Calculated properties

| Formula | Symmetry | Case | Method | Remark | Result |
|---|---|---|---|---|---|
| CsRb4CuSb2 | R-3m | +2.25% shear strain between [0001] and [1-100] | vdW-DF-cx | - | E(ε) − E(0) 0.119 meV atom⁻¹; τ_shear 0.053 GPa |
| Fe3PtSi4 | R3 | - | DFT-LDA | - | maximum site-projected spin moment 0.668 μB |
| tetragonal Al2 Mg1 Si1 Zn1 | I4mm | - | HSE06 hybrid DFT | doubtful: it includes the strain energy of another functional's geometry | ΔHf 0.02 eV per atom |
| Ba3SrNb2O9 | P-3m1 | +2.4% uniaxial strain along [11-20], other dimensions held | MS-PBEl | - | calculated direct band gap 3.256 eV |
| rocksalt MgS | - | - | DFT-LDA | - | calculated E_gap 2.65 eV |
| cubic manganese nickel sulfide MnNi3S4 | P-43m | - | GAM | - | volume per atom 17.3 A^3/atom |
| orthorhombic H2 O4 U1 | Cmce | biaxially strained by +2% in the (100) plane | HSE06 hybrid DFT | - | calculated E_gap 4.00 eV |
| Cs2Hg2Br2I3Cl | Pm | +0.8% uniaxial strain along [001] | GW (G₀W₀@HSE06) | - | calculated direct band gap 4.415 eV |